Calculated properties

* SiH(NMe2)3 adsorbed on bare rutile SnO2(110), coverage 0.78 per nm², reacted: split into SiC6H18N3 (on O and Sn) and H (on O), 1 Si-H bond opened: r2SCAN+rVV10 (remark: not checked against measurements; electrons probably enter the slab's conduction band, so it's sensitive to the cell and method; depends on the slab's thickness; other products may be lower) energy of reactive adsorption from the gas phase, negative for exothermic adsorption -4.38 eV
* Gd–Ti co-doped polar o-phase HfO2 (Pca2_1) with Gd on 12.5% and Ti on 6.25% of cation sites, compensated by vacancies on 3.12% of O sites, stress-free, one quasi-random Hf26Gd4Ti2O62 cell, uniform polarization reversal with oxygen crossing the cation planes, through Pbcm: PBEsol (remark: the same calculation in r2SCAN+rVV10 missed its lab check; the polar phase is strongly distorted; real films switch at far lower fields) intrinsic coercive field from max. dE/dP along the path, forward switching 16.3 MV/cm, intrinsic coercive field from the maximum slope of the switching path, backward 25.9 MV/cm
* clean GaN (10-10) facet, reaction NH3(g) → NH2* + H* (dissociative adsorption; NH2 goes to the Al atom and H to the N atom) at two bonded surface atoms (bare Al and bare N), 1.32 nm² cell: transition-state theory on RPBE//r2SCAN+rVV10 (remark: r2SCAN+rVV10 missed its lab check on barriers) lg(k/s⁻¹), adsorbed state → TS, at 700 °C 10.0, lg(k/s⁻¹), adsorbed state → TS, at 900 °C 10.6, lg(k/s⁻¹), adsorbed state → TS, at 1100 °C 11.0
* amorphous Al2O3 with 7.2 OH per nm², reaction SiCl4 → SiCl3* + Cl*, 1.11 nm² cell: HSE06-D3(BJ)//r2SCAN+rVV10 (remark: r2SCAN+rVV10 missed its lab check on barriers; a higher saddle may lie on the way; one patch of a glass that a learned potential made; other bonds change too; the slab has a lower form) TS energy relative to separated reactants -0.84 eV
* 3C-SiC, B_{C}, 3C polytype, charge +1, spin 1, about C3v symmetry, nucleus: C with 4 Si at 1.88 to 1.90 Å, 3.09 Å from the atom with the most spin, mean of 6 alike: r2SCAN on HSE06 geometries (remark: the ground state is unsure) Voronoi spin population of the atom 0.079 electrons
* a-InGaZnO4 (cooling rate 3 K/ps), O atom (bonded to 2 Ga and 1 Zn at 1.86 to 2.04 Å), defect-free, quenched sample 5: r2SCAN with semicore states (remark: such values missed their lab check; a learned potential made the glass) ¹⁷O quadrupole coupling C_Q (eQV_zz/h) -4.56 MHz
* BH3/Ru(10-15): detailed balance with unit sticking on r2SCAN+rVV10//rev-vdW-DF2 (remark: the same calculation in rev-vdW-DF2 missed its lab check on binding energies) log10 k_des (s⁻¹) at 200 °C -18.1, log10 k_des (s⁻¹) at 300 °C -12.1, log10 k_des (s⁻¹) at 400 °C -7.9
* near-interfacial V_O in an amorphous HfO2/In3GaZn2O8 bilayer, both layers amorphous, 0.7 Å into the amorphous In3GaZn2O8 from interface 2, at a site bonded to 1 Hf + 3 In: r²SCAN (remark: one site in one model; shallow levels aren't counted; a lower structure may be missing) stable charge state across the a-In3GaZn2O8 band gap 2 e
* paratellurite (TeO2), As_{Te}: DD-RSH-CAM nearest-neighbour As–O distance, charge state +1 1.64 Å, off-center displacement of As (charge state +1) 0.49 Å, nearest-neighbour As–O distance, charge state -1 1.75 Å, off-center displacement of As (charge state -1) 0.13 Å
* amorphous In-Zn-O with In:Zn = 1:3, 18 In atoms, defect-free, quenched sample 2: r²SCAN (remark: not checked against measurements; a learned potential made the glass) initial-state In 1s core-electron binding energy (CEBE) relative to the mean of all In atoms, averaged across the 10 with bonds to 5 O 0.03 eV, initial-state In 1s core-electron binding energy (CEBE) relative to the mean of all In atoms, averaged across the 8 with bonds to 6 O -0.04 eV
* gaseous SiMe3(SMe), name: (methanethiolato)trimethylsilane: binary-encounter-Bethe (BEB) theory on Hartree-Fock orbitals with an ωB97M-V threshold (remark: not checked against measurements) peak value of the total electron ionisation cross-section Q_ion 18.5 Å², electron energy at the ionization cross section maximum 69 eV
* SiF adsorbed on Rh(111), 1.01 nm² cell: RPBE//rev-vdW-DF2 (remark: at best metastable in rev-vdW-DF2; lies above a mixture of thinner and denser layers in rev-vdW-DF2) mean formation energy per adsorbate at 13.9 per nm², referenced to HF(g), SiH4(g) and H2(g) -1.42 eV